DFT results

formula & space group & method & result \\
\hline
NASICON-type CsHf$_2$(PO$_4$)$_3$ & - & DFT-r2SCAN & u$_{rms}$ of O along c at 298 K 0.095 angstrom; square root of the mean-square displacement (MSD) of O along an axis normal to c at 298 K 0.106 angstrom \\
Li2WO3(TeO3) & P21/c & DFT-r2SCAN & Li a-axis RMS displacement at 298 K 0.121 angstrom; RMS atomic displacement (Li, b axis, 298 K) 0.128 angstrom; u$_{rms}$ of Li along c at 298 K 0.123 angstrom; W a-axis RMS displacement at 298 K 0.071 angstrom; RMS atomic displacement (W, b axis, 298 K) 0.079 angstrom; u$_{rms}$ of W along c at 298 K 0.079 angstrom \\
ZnMnGa$_4$S$_8$ & #5 & DFT-r2SCAN & Zn a-axis RMS displacement at 298 K 0.106 angstrom; RMS atomic displacement (Zn, b axis, 298 K) 0.112 angstrom; u$_{rms}$ of Zn along c at 298 K 0.105 angstrom; Mn a-axis RMS displacement at 298 K 0.107 angstrom; RMS atomic displacement (Mn, b axis, 298 K) 0.120 angstrom; u$_{rms}$ of Mn along c at 298 K 0.105 angstrom \\
Ca$_2$MgO$_3$ & #164 & DFT-r2SCAN & u$_{rms}$ of Ca along c at 298 K 0.069 angstrom; square root of the mean-square displacement (MSD) of Ca along an axis normal to c at 298 K 0.066 angstrom; u$_{rms}$ of Mg along c at 298 K 0.072 angstrom; square root of the mean-square displacement (MSD) of Mg along an axis normal to c at 298 K 0.085 angstrom; u$_{rms}$ of O along c at 298 K 0.072 angstrom; square root of the mean-square displacement (MSD) of O along an axis normal to c at 298 K 0.074 angstrom \\
SrMo$_2$O$_2$(P$_2$O$_7$)$_2$ & #14 & r²SCAN+U & Sr a-axis RMS displacement at 298 K 0.094 angstrom; RMS atomic displacement (Sr, b axis, 298 K) 0.098 angstrom; u$_{rms}$ of Sr along c at 298 K 0.100 angstrom; Mo a-axis RMS displacement at 298 K 0.066 angstrom; RMS atomic displacement (Mo, b axis, 298 K) 0.070 angstrom; u$_{rms}$ of Mo along c at 298 K 0.065 angstrom \\
Ba$_3$Ho$_2$Cu$_2$PtO$_{10}$ & #12 & DFT-r2SCAN & Cu a-axis RMS displacement at 298 K 0.069 angstrom; RMS atomic displacement (Cu, b axis, 298 K) 0.070 angstrom; u$_{rms}$ of Cu along c at 298 K 0.072 angstrom; Pt a-axis RMS displacement at 298 K 0.056 angstrom; RMS atomic displacement (Pt, b axis, 298 K) 0.059 angstrom; u$_{rms}$ of Pt along c at 298 K 0.053 angstrom \\
Sr2LaMoO6 & P21/c & r²SCAN+U & Mo a-axis RMS displacement at 298 K 0.063 angstrom; RMS atomic displacement (Mo, b axis, 298 K) 0.060 angstrom; u$_{rms}$ of Mo along c at 298 K 0.066 angstrom; O a-axis RMS displacement at 298 K 0.099 angstrom; RMS atomic displacement (O, b axis, 298 K) 0.101 angstrom; u$_{rms}$ of O along c at 298 K 0.106 angstrom \\
ScCr$_2$VO$_6$ & #146 & r²SCAN+U & u$_{rms}$ of Sc along c at 298 K 0.064 angstrom; square root of the mean-square displacement (MSD) of Sc along an axis normal to c at 298 K 0.061 angstrom; u$_{rms}$ of Cr along c at 298 K 0.056 angstrom; square root of the mean-square displacement (MSD) of Cr along an axis normal to c at 298 K 0.053 angstrom; u$_{rms}$ of V along c at 298 K 0.059 angstrom; square root of the mean-square displacement (MSD) of V along an axis normal to c at 298 K 0.057 angstrom \\
ordered Sb$_2$Se$_{2.25}$S$_{0.75}$ & #2 & r²SCAN+rVV10 & S a-axis RMS displacement at 298 K 0.117 angstrom; RMS atomic displacement (S, b axis, 298 K) 0.131 angstrom; u$_{rms}$ of S along c at 298 K 0.130 angstrom \\
CaMg2WN4 & Pmn21 & DFT-r2SCAN & Ca a-axis RMS displacement at 298 K 0.076 angstrom; RMS atomic displacement (Ca, b axis, 298 K) 0.089 angstrom; u$_{rms}$ of Ca along c at 298 K 0.092 angstrom; Mg a-axis RMS displacement at 298 K 0.077 angstrom; RMS atomic displacement (Mg, b axis, 298 K) 0.077 angstrom; u$_{rms}$ of Mg along c at 298 K 0.084 angstrom \\
phosgenite-type lead carbonate bromide & - & DFT-r2SCAN & u$_{rms}$ of Br along c at 298 K 0.171 angstrom; square root of the mean-square displacement (MSD) of Br along an axis normal to c at 298 K 0.137 angstrom \\
CaNiGe & #129 & DFT-r2SCAN & u$_{rms}$ of Ca along c at 298 K 0.093 angstrom; square root of the mean-square displacement (MSD) of Ca along an axis normal to c at 298 K 0.094 angstrom; u$_{rms}$ of Ni along c at 298 K 0.099 angstrom; square root of the mean-square displacement (MSD) of Ni along an axis normal to c at 298 K 0.115 angstrom; u$_{rms}$ of Ge along c at 298 K 0.104 angstrom; square root of the mean-square displacement (MSD) of Ge along an axis normal to c at 298 K 0.090 angstrom \\
BiNi2BP2O10 & P21/m & r²SCAN+U & B a-axis RMS displacement at 298 K 0.066 angstrom; RMS atomic displacement (B, b axis, 298 K) 0.071 angstrom; u$_{rms}$ of B along c at 298 K 0.069 angstrom; P a-axis RMS displacement at 298 K 0.063 angstrom; RMS atomic displacement (P, b axis, 298 K) 0.058 angstrom; u$_{rms}$ of P along c at 298 K 0.059 angstrom \\
ordered Cs$_{0.2}$K$_{0.8}$I & #71 & r²SCAN+rVV10 & Cs a-axis RMS displacement at 298 K 0.203 angstrom; RMS atomic displacement (Cs, b axis, 298 K) 0.164 angstrom; u$_{rms}$ of Cs along c at 298 K 0.188 angstrom; K a-axis RMS displacement at 298 K 0.185 angstrom; RMS atomic displacement (K, b axis, 298 K) 0.202 angstrom; u$_{rms}$ of K along c at 298 K 0.186 angstrom \\
FrK$_2$Au$_3$Bi$_2$ & #166 & r²SCAN+rVV10 & u$_{rms}$ of Fr along c at 298 K 0.190 angstrom; square root of the mean-square displacement (MSD) of Fr along an axis normal to c at 298 K 0.148 angstrom; u$_{rms}$ of K along c at 298 K 0.160 angstrom; square root of the mean-square displacement (MSD) of K along an axis normal to c at 298 K 0.171 angstrom; u$_{rms}$ of Au along c at 298 K 0.171 angstrom; square root of the mean-square displacement (MSD) of Au along an axis normal to c at 298 K 0.201 angstrom \\
Cs2SnSe3 & C2/m & r²SCAN+rVV10 & Cs a-axis RMS displacement at 298 K 0.208 angstrom; RMS atomic displacement (Cs, b axis, 298 K) 0.202 angstrom; u$_{rms}$ of Cs along c at 298 K 0.187 angstrom; Sn a-axis RMS displacement at 298 K 0.163 angstrom; RMS atomic displacement (Sn, b axis, 298 K) 0.156 angstrom; u$_{rms}$ of Sn along c at 298 K 0.144 angstrom \\